DFT results

Calculations on a 2D sheet of Sb2S3 with DFT-r2SCAN yield a computed largest eigenvalue gap in the neighborhood of the Fermi level of 1.597 eV and a computed ε(lowest unoccupied) − ε(highest occupied) of 1.597 eV.
Calculations on Ta-site Mo in M'-GdTaO4 (12.5% Mo) with DFT-HSE06 yield a computed largest eigenvalue gap in the neighborhood of the Fermi level of 2.364 eV, a computed ε(lowest unoccupied) − ε(highest occupied) of 2.307 eV, a M_tot per cell of 57 Bohr magnetons and a maximum local spin moment of 6.943 Bohr magnetons.
With DFT-HSE06, we obtain for a neutral Sc-on-In antisite (site 3 of 4) in ScIn7N8 [C2/m] (32-atom cell) a computed largest eigenvalue gap in the neighborhood of the Fermi level of 1.380 eV and a computed ε(lowest unoccupied) − ε(highest occupied) of 1.380 eV.
With rSCAN, we obtain for Al-site Ta (site 2 of 2) in SrAl4O7 [#15] (1 in 8) a computed largest eigenvalue gap in the neighborhood of the Fermi level of 2.998 eV and a computed ε(lowest unoccupied) − ε(highest occupied) of 1.664 eV. When SrAl4O7 (C2/c) is measured, the optical gap is 5.11 eV (powder, doped with 15% Dy3+, combustion synthesis, UV absorption).